Calculated properties

N12-SX run on Ba2SbSnP (P21/m, No. 11), (100) face, t_film = 7.4 Å finished: theoretical energy band gap = 0.77 eV
DFT-HSE06 run on Ni2PdPtFe6 (P4mm, No. 99), (110) face, t_film = 3.7 Å finished: theoretical energy band gap = 0.00 eV
DFT-HSE06 run on Co4RuSi5 (P4/mmm, No. 123) finished: theoretical energy band gap = 0.00 eV
r2SCAN+D4 run on In4AlGaTe2Se4 (Cm) finished: theoretical energy band gap = 0.99 eV